Computed values

Zn6SeTe5 in R3, rhombohedral
functional: GGA-PBEsol
remark: doubtful
ε(0): 11.0

MgZn3O4 in Pm, monoclinic
functional: r²SCAN
softest optical mode frequency at q = 0 (negative if unstable): 93.15 1/cm
relative permittivity ε_r (electronic contribution, averaged over directions): 3.808
direction-averaged n(0): 1.951

AgCo2Al3 in P4/mmm, tetragonal
functional: HISS
calculated E_gap: 0.00 eV

Mg2ScPd3 in P4/mmm, tetragonal, uniaxially strained by +1.5% along [110]
functional: AM05
average volume per atom: 16.3 Å3/atom

Z-phase NbCrN
functional: HSE
remark: without LO-TO splitting
highest Γ-point phonon frequency: 594 1/cm

BeZnTe2 in P3m1, trigonal, (0001) plane strained biaxially by -0.75%
functional: GGA-PBEsol
calculated E_gap: 1.57 eV

SnSiO3 in R-3
functional: HSE
calculated direct gap E_g,dir: 4.091 eV

CsRbK2Cd4As4 in C2/m, +2.4% uniaxial strain along [001]
functional: BEEF-vdW
remark: without LO-TO splitting
highest Γ-point phonon frequency: 173 1/cm